First-principles data

Q: What does transition-state theory on PBE0-D3(BJ) give for the gas-phase reaction Si(nPr)Cl3 + H2O → SiCl3(OH) + C3H8 (remark: not checked against measurements; the barrier from the reactants' complex may be much higher)?
A: The decadic logarithm of the rate per molecule (s⁻¹) at T = 200 °C with 100 Pa of the co-reactant is -18.0, the decadic logarithm of the rate per molecule (s⁻¹) at T = 300 °C with 100 Pa of the co-reactant is -14.5 and the decadic logarithm of the rate per molecule (s⁻¹) at T = 400 °C with 100 Pa of the co-reactant is -12.0.

Task: estimate the B2GP-PLYP-D3(BJ)//ωB97X-D3(BJ) result for gaseous MoBr(CO)2⁻ (triplet, anion of: bromodicarbonylmolybdenum) (remark: the singlet is spin-contaminated, so the true gap may differ much).
Answer: singlet–triplet splitting ΔEST (singlet minus triplet, no ZPE) 0.13 eV

Task: estimate the rev-vdW-DF2//r2SCAN+rVV10 result for dicobalt hexacarbonyl tert-butylacetylene adsorbed on Si(100)-(2×1), with one Cl on each dimer atom (0.42 intact molecules per nm²) (remark: not checked against measurements).
Answer: binding energy to the surface (negative if bound) -0.55 eV

Task: estimate the r2SCAN + SOC result for OsAl (Pm-3m) (remark: not checked against measurements).
Answer: areal ballistic conductance for transport normal to the (001) plane 1.20 ×10¹⁵ S/m², areal ballistic conductance for transport normal to the (110) plane 1.24 ×10¹⁵ S/m², areal ballistic conductance for transport normal to the (111) plane 1.24 ×10¹⁵ S/m² and ballistic conductance per area, mean over all planes 1.23 ×10¹⁵ S/m²